Crystal; System; Method; Remark; C-O separation at the saddle point for the dissociating bond [angstrom]; Transition-state imaginary-mode wavenumber with immobile slab atoms, sign dropped [cm-1]; Transition-state net Bader charge of the adsorbate [e]; ZPE difference between transition state and initial state [eV]
reaction CH3OH* → CH3* + OH* on Ru(10-15) precovered with 2.2 tmm per nm²; 1.35 nm² cell, tmm: trimethylenemethane; rev-vdW-DF2; "the layer has a lower arrangement that the search missed; counts from the reactant's rearranged layer; the search may have missed a lower arrangement of the layer"; 1.84; 608; -0.26; -0.12